Calculated properties

HSE06 gives monoclinic In₂GaAs₃ [C2/m, no. 12] (lattice parameters set to In₂GaSb₃ values) a DOS within ~0.4 eV of EF of 0.325 states/eV per atom.

HSE06 gives monoclinic Sb₂AsTe [C2/m, no. 12] (under +3% shear between [010] and [100]) a DOS within ~0.4 eV of EF of 0.499 states/eV per atom, a ΔE vs. the undeformed cell of 2.050 meV atom⁻¹ and a shear stress σs of 0.647 GPa.

GGA-PBEsol gives tetragonal Sr₃Fe₂O₄I₂ [I4/mmm, no. 139] a DOS within ~0.4 eV of EF of 0.385 states/eV per atom, a spin polarization near the Fermi level of -70.82 %, a Hill shear modulus of 22.79 GPa, an E_VRH of 54.73 GPa, an elastic modulus C11 of 121.3 GPa and an elastic modulus C12 of 32.25 GPa.

GGA-PBEsol predicts that monoclinic cerium niobate [C2/c, no. 15] has a DOS within ~0.4 eV of EF of 1.348 states/eV per atom, a spin polarization near the Fermi level of 71.12 % and a highest spin magnetic moment among all atomic sites of 0.736 μ_B.

HSE06 predicts that monoclinic La₄Bi₃Te [P2/c, no. 13] (-0.5% biaxial strain parallel to (100)) has a DOS within ~0.4 eV of EF of 0.274 states/eV per atom, a ΔE vs. the undeformed cell of 0.448 meV atom⁻¹ and a direction-averaged in-plane stress σip (positive for tension) of -0.405 GPa.

LDA predicts that tetragonal UPdSb₂ [P4/nmm, no. 129] (+2% biaxial strain parallel to (001)) has a DOS within ~0.4 eV of EF of 1.906 states/eV per atom and a highest spin magnetic moment among all atomic sites of 1.774 μ_B.

LDA predicts that TcPdO4 [P21/c] (+3% biaxial strain in the (001) plane, other dimensions held) has a DOS within ~0.4 eV of EF of 0.588 states/eV per atom.

GGA-PBEsol gives monoclinic Hf₄Pt₂In₅ [P2/m, no. 10] (-1.5% biaxial strain parallel to (001)) a DOS within ~0.4 eV of EF of 0.532 states/eV per atom, a ΔE vs. the undeformed cell of 3.854 meV atom⁻¹ and a direction-averaged in-plane stress σip (positive for tension) of -1.933 GPa.